Calculated properties

Formula & Symmetry & Theory & Result \\
\hline
BaAc$_2$SbTe$_2$ & #164 & r²SCAN+rVV10 & specific surface energy of the easiest face in its most favourable termination 0.54 J/m^2; WF of the most easily formed facet in its most stable termination 2.60 eV \\
La$_3$As$_2$Se & #71 & r2SCAN & specific surface energy of the easiest face in its most favourable termination 0.63 J/m^2; WF of the most easily formed facet in its most stable termination 2.72 eV \\
BaCa$_4$Pt$_2$In & #12 & r2SCAN & specific surface energy of the easiest face in its most favourable termination 0.41 J/m^2 \\
CaRe9Ru50 & P-62m & r2SCAN & specific surface energy of the easiest face in its most favourable termination 0.58 J/m^2; WF of the most easily formed facet in its most stable termination 2.45 eV \\
Sr3Nb2O7 & I4/mmm & r²SCAN+rVV10 & specific surface energy of the easiest face in its most favourable termination 0.91 J/m^2; WF of the most easily formed facet in its most stable termination 2.20 eV \\
Ba10Sr6La4Cu5O10N10 & Immm & PBEsol & specific surface energy of the easiest face in its most favourable termination 0.22 J/m^2 \\
Cs$_2$Na$_{10}$Pt$_{13}$Cu$_6$Au$_4$ & #12 & r2SCAN & specific surface energy of the easiest face in its most favourable termination 0.02 J/m^2; WF of the most easily formed facet in its most stable termination 1.40 eV \\
K$_3$Cu$_2$Au$_{11}$ & #11 & r2SCAN & specific surface energy of the easiest face in its most favourable termination 0.26 J/m^2; WF of the most easily formed facet in its most stable termination 1.35 eV \\